Computed values

We ran DFT (r2SCAN) on the (310) surface plane of lutetium magnesium selenide (Lu₂MgSe₄) [Fd3̄m] and found that its surface energy is 0.70 J/m2. When the (211) surface of PtBe2B2 [Aea2] is calculated with DFT (r2SCAN) (remark: may be polar), the surface energy is 1.80 J/m2. When the (140) surface plane of vanadium cobalt nickel silicide (V₃Co₂NiSi₃) [Amm2] is calculated with DFT (r2SCAN), the surface energy is 2.47 J/m2. We ran DFT (r2SCAN) on the (001) surface plane of cobalt nickel germanide (CoNiGe) [Pnma] and found that its surface energy is 1.68 J/m2.